r²SCAN on r²SCAN+rVV10 geometries gives a freestanding anatase (I41/amd) TiO2 (100) slab with 8 cation layers (double-sided adsorption, 4 HF per side per (2×1) cell of 72 Å²) (remark: not checked against measurements; these methods wrongly put other TiO2 phases below rutile) a formation energy from bulk rutile (P42/mnm) and free HF molecules at 0 K of -175.6 meV per cation and a total energy of the uncleaved crystal relative to that of bulk rutile (space group P42/mnm) of -42.5 meV per cation.